Calculated properties

Task: estimate the optB88-vdW//rev-vdW-DF2 result for HCOOH on Ru(0001) in the presence of preadsorbed EtCp (1.9 ligands/nm²) (cell cross-section 1.59 nm^2) (remark: the same calculation in rev-vdW-DF2 missed its lab check on clean surfaces).
Answer: adsorption energy (negative values indicate binding) -0.84 eV

Task: estimate the detailed balance with unit sticking on optB88-vdW//rev-vdW-DF2 result for CH₃ adsorbed on the (10-12) facet of NbSi₂ with Si as the terminating layer (remark: the same calculation in rev-vdW-DF2 missed its lab check on binding energies).
Answer: log10(k_des/s⁻¹) at 200 °C -8.6, log10(k_des/s⁻¹) at 300 °C -4.2 and log10(k_des/s⁻¹) at 400 °C -1.1